Simulation summary

Calculations on monoclinic TaSe₃ (tantalum selenide) (P2₁/m, monoclinic) with r2SCAN+rVV10 yield a rigidity modulus of 27 GPa and an elastic modulus (E) of 69 GPa.
With DFT-r2SCAN, we obtain for tetragonal YCoGa₃Ge (yttrium cobalt gallium germanide) (I4mm, tetragonal) a rigidity modulus of 57 GPa and an elastic modulus (E) of 143 GPa.